{"formula": "Sn2VO6", "sg": "P21/c", "xc": "r2SCAN+U+rVV10", "calculated min. direct gap [eV]": 1.40}
{"formula": "Be2 C2 W1", "sg": "P63/mmc", "xc": "r2SCAN", "calculated min. direct gap [eV]": 0.09, "calculated band-gap energy (incl. SOC) [eV]": 0.00}
{"formula": "N1 Nb1 Se1", "sg": "Pmmn", "xc": "HSE06", "calculated min. direct gap [eV]": 0.05, "calculated band-gap energy (incl. SOC) [eV]": 0.00}
{"formula": "F6 Ir1 K4 Mg2 O6 Ti1", "sg": "I4/mmm", "xc": "HSE06", "calculated min. direct gap [eV]": 1.85}
{"formula": "Al2 As1 Se5", "sg": "P21/c", "case": "no spin", "xc": "r2SCAN+rVV10", "calculated min. direct gap [eV]": 1.20}
{"formula": "S3 Sn1", "sg": "P21/m", "xc": "HSE06", "calculated min. direct gap [eV]": 1.30}
{"formula": "S1 Sb2 Se3 Sn1", "sg": "Pnma", "xc": "r2SCAN+rVV10", "calculated min. direct gap [eV]": 0.72}
{"formula": "B6 S1", "sg": "Pbcm", "xc": "HSE06", "calculated min. direct gap [eV]": 3.77}
{"formula": "Bi1 F6 Mn1", "sg": "P-1", "xc": "r2SCAN+U+rVV10", "calculated min. direct gap [eV]": 1.76}
{"formula": "V2SiO4", "sg": "Imma", "xc": "HSE06", "calculated min. direct gap [eV]": 3.08}
{"formula": "2H-MoS2", "sg": "P63/mmc", "xc": "HSE06", "calculated min. direct gap [eV]": 2.08, "calculated band-gap energy (incl. SOC) [eV]": 1.46}
{"formula": "Cl2 Li5 P1 S4", "sg": "Amm2", "xc": "HSE06", "calculated min. direct gap [eV]": 3.96}
{"formula": "Ba1 Fe2 O6 Ti1", "sg": "C2", "xc": "r2SCAN+U", "calculated min. direct gap [eV]": 1.80}
{"formula": "Cu3 O8 P2", "sg": "P-1", "xc": "HSE06", "calculated min. direct gap [eV]": 3.81}
{"formula": "B1 O4 W1", "sg": "C2/m", "xc": "r2SCAN+U", "calculated min. direct gap [eV]": 1.11}
{"formula": "Br1 H1 Mn2 Te1", "sg": "C2", "xc": "HSE06", "calculated min. direct gap [eV]": 2.68}
{"formula": "Hf1 Mg1 Se3", "sg": "R-3", "xc": "r2SCAN+rVV10", "calculated min. direct gap [eV]": 2.08}
{"formula": "B1 N1 O3 Y2", "sg": "P3m1", "xc": "HSE06", "calculated min. direct gap [eV]": 4.59}
{"formula": "Ga1 In1 S4 Zn1", "sg": "P21/m", "xc": "HSE06", "calculated min. direct gap [eV]": 2.94}
{"formula": "Mg1 N5 Na1 Ta2 Zn1", "sg": "Cc", "xc": "HSE06", "calculated min. direct gap [eV]": 3.72, "ρ [g cm⁻³]": 6.57}
{"formula": "KScO2", "sg": "I-42d", "xc": "HSE06", "calculated min. direct gap [eV]": 5.28}
{"formula": "Cu3InO3", "sg": "I4132", "xc": "r2SCAN", "calculated min. direct gap [eV]": 0.50}
{"formula": "Mn1 O6 S1 Sr1", "sg": "P-1", "xc": "r2SCAN+U", "calculated min. direct gap [eV]": 1.01}
{"formula": "P3N5", "sg": "P21/c", "xc": "HSE06", "calculated min. direct gap [eV]": 4.47}
{"formula": "Mg1 N3 Re1", "sg": "C2/c", "xc": "HSE06", "calculated min. direct gap [eV]": 2.78}
{"formula": "Bi1 S5 Sb2", "sg": "C2/m", "xc": "r2SCAN+rVV10", "calculated min. direct gap [eV]": 0.43}
{"formula": "Ca2 O5 Sc2", "sg": "C2/m", "xc": "r2SCAN", "calculated min. direct gap [eV]": 3.52}
{"formula": "ScGa2N3", "sg": "Pnma", "xc": "r2SCAN", "calculated min. direct gap [eV]": 2.16}
{"formula": "N3 P1 W1", "sg": "P-6m2", "xc": "HSE06", "calculated min. direct gap [eV]": 2.32, "calculated band-gap energy (incl. SOC) [eV]": 1.76}
{"formula": "As2 Ba3 In1 Li1 O5 Sc2", "sg": "I-4m2", "xc": "HSE06", "calculated min. direct gap [eV]": 1.87}
{"formula": "Mo1 O6 Sb1 Sc1", "sg": "P-1", "xc": "r2SCAN", "calculated min. direct gap [eV]": 2.79}
{"formula": "Cs2NaAlBi2", "sg": "Ibam", "xc": "HSE06", "calculated min. direct gap [eV]": 1.14, "calculated band-gap energy (incl. SOC) [eV]": 0.50}